rhombohedral magnesium cadmium zinc sulfide (MgCdZn3S5) (space group No. 160) by r²SCAN => lowest optical phonon at the zone centre (negative if imaginary) 34.79 cm⁻¹, mean electronic relative permittivity 5.073, long-wavelength refractive index (mean over directions) 2.252, birefringence (extraordinary less ordinary index) -0.009
orthorhombic ordered Ge0.5Si0.5O2 (space group No. 65), P = 8 GPa by GGA-PBEsol => lowest optical phonon at the zone centre (negative if imaginary) 169.6 cm⁻¹, mean lattice thermal conductivity at 300 K 61.12 W/(m K), mean lattice thermal conductivity at 300 K with a single isotope of each element 64.75 W/(m K)
trigonal barium lanthanum zinc silicide (BaLaZn2Si2) (space group No. 164), under biaxial strain of +2% in the (0001) plane, other dimensions fixed by GGA-PBEsol => lowest optical phonon at the zone centre (negative if imaginary) 68.53 cm⁻¹
rhombohedral Na4BaBi2 intermetallic (space group No. 166) by HSE06 => lowest optical phonon at the zone centre (negative if imaginary) 43.30 cm⁻¹
rhombohedral Sr2PtZn intermetallic (space group No. 160) by MACE-MPA-0 (machine-learned potential) => lowest optical phonon at the zone centre (negative if imaginary) 73.01 cm⁻¹
monoclinic AuBO2 (space group No. 15) by rVV10 => lowest optical phonon at the zone centre (negative if imaginary) 87.43 cm⁻¹
CoSb2-type iridium pernitride, under biaxial strain of +1.2% in the (010) plane by r²SCAN => lowest optical phonon at the zone centre (negative if imaginary) 171.5 cm⁻¹
orthorhombic Ga2Al2Sb3As (space group No. 25) by PET-OMat-S (machine-learned potential) => lowest optical phonon at the zone centre (negative if imaginary) 51.04 cm⁻¹
monoclinic Ag3PS2Te2 (space group No. 5) by MACE-MPA-0 (machine-learned potential) (remark: doubtful: it relaxed to a cell whose proportions differ from the given one's by over 8%) => lowest optical phonon at the zone centre (negative if imaginary) 33.86 cm⁻¹
monoclinic bismuth selenobromide (BiSeBr) (space group No. 11) by PET-MAD-S 1.6+D3(BJ) (machine-learned potential) => lowest optical phonon at the zone centre (negative if imaginary) 30.71 cm⁻¹
tetragonal CaSnO2S (space group No. 99) by MACE-MPA-0 (machine-learned potential) => lowest optical phonon at the zone centre (negative if imaginary) 115.6 cm⁻¹
monoclinic ScAgSSe (space group No. 8), under biaxial strain of -3% in the (010) plane by GGA-PBEsol => lowest optical phonon at the zone centre (negative if imaginary) 60.92 cm⁻¹
monoclinic GaB4N3P2 (space group No. 8) by GGA-PBEsol => lowest optical phonon at the zone centre (negative if imaginary) -81.19 cm⁻¹
GeBiO2I (space group I4mm) by GGA-PBEsol => lowest optical phonon at the zone centre (negative if imaginary) -98.32 cm⁻¹, mean electronic relative permittivity 8.158, onset of strong absorption (10 per μm) 2.599 eV, reflectance at 589 nm 29.41 %, refractive index at 589 nm 3.369, extinction coefficient at 589 nm 0.001
RhBr3 (space group C2/m), at 4 GPa by r²SCAN+D3(BJ) => lowest optical phonon at the zone centre (negative if imaginary) 80.88 cm⁻¹
tetragonal SrRu2GeAs (space group No. 107), under biaxial strain of +2% in the (001) plane by r²SCAN => lowest optical phonon at the zone centre (negative if imaginary) 111.0 cm⁻¹
trigonal cadmium aluminum selenide (Cd2Al2Se5) (space group No. 164), lattice fixed to that of Mg2Al2Se5 by r²SCAN+D3(BJ) => lowest optical phonon at the zone centre (negative if imaginary) 34.83 cm⁻¹
monoclinic Ag2In2STe3 (space group No. 5), P = 1.5 GPa by r²SCAN => lowest optical phonon at the zone centre (negative if imaginary) 22.40 cm⁻¹
Ca2SnGeS4 (space group P2/m), on the lattice of Ca2SnGeSe4 by B3LYP => lowest optical phonon at the zone centre (negative if imaginary) -124.5 cm⁻¹
InGa2BSb3P (space group Cm), on the lattice of InGa2BAs3P by GGA-PBEsol => lowest optical phonon at the zone centre (negative if imaginary) -59.84 cm⁻¹
MgB2GeN4 (space group I-42m), at 4 GPa by r²SCAN => lowest optical phonon at the zone centre (negative if imaginary) 326.2 cm⁻¹, mean electronic relative permittivity 4.992, long-wavelength refractive index (mean over directions) 2.234, birefringence (extraordinary less ordinary index) 0.097
tetragonal barium selenide (Ba2Se3) (space group No. 109) by GGA-PBEsol => lowest optical phonon at the zone centre (negative if imaginary) 28.91 cm⁻¹
tetragonal Sc2ZrZn intermetallic (space group No. 123) by r²SCAN => lowest optical phonon at the zone centre (negative if imaginary) 123.9 cm⁻¹
rhombohedral calcium zirconium nitride (CaZrN2) (space group No. 166), P = 12 GPa by GGA-PBEsol => lowest optical phonon at the zone centre (negative if imaginary) 180.2 cm⁻¹